{"formula": "MgO (magnesium monoxide)", "sg": "Fm-3m", "case": "Cr_Mg, total magnetic moment 3 μB for q = +1 and 4 μB for q = 0", "xc": "HSE06", "remark": "such barriers missed their lab check, and real ones can be far lower", "Marcus activation energy for electron capture by the defect in charge state +1 [eV]": 0.02, "classical h⁺ capture barrier (CCD curve crossing, q_initial = 0) [eV]": 1.57, "ΔE_b for h⁺ capture (Marcus), initial charge state 0 [eV]": 1.15}
{"formula": "bixbyite diindium trioxide", "case": "(H_i–F_i) defect complex, total magnetic moment 1 μB for q = +1 and 0 μB for q = 0", "xc": "DD-r2SCAN", "remark": "from an extrapolated curve; such barriers missed their lab check, and real ones can be far lower", "Marcus activation energy for electron capture by the defect in charge state +1 [eV]": 0.79}
{"formula": "zinc-blende GaAs", "sg": "F-43m", "case": "Te on As's site next to a vacancy of Ga, net spin 2 μB at charge 0 and 1 μB at charge -1", "xc": "HISS", "remark": "such barriers missed their lab check, and real ones can be far lower", "Marcus activation energy for electron capture by the defect in charge state 0 [eV]": 1.33, "ΔE_b for h⁺ capture (Marcus), initial charge state -1 [eV]": 0.04}
{"formula": "monoclinic hafnium(IV) oxide", "sg": "P21/c", "case": "(V_O–Ca_Hf) defect complex, O site with Hf coordination number 3 and average bond distance 2.08 Å, supercell moment 0 μB for charge 0, 1 μB for charge -1, metastable atomic arrangement for charge -1", "xc": "HISS", "remark": "the host also self-traps holes; such barriers missed their lab check, and real ones can be far lower", "ΔE_b for h⁺ capture (Marcus), initial charge state -1 [eV]": 2.21}